* Cs₃HfLa₃S₈ [R-3m]: r2SCAN+rVV10 volume 33 Å³ per atom
* Ag2ZnGa [P4/mmm]: r2SCAN volume 16 Å³ per atom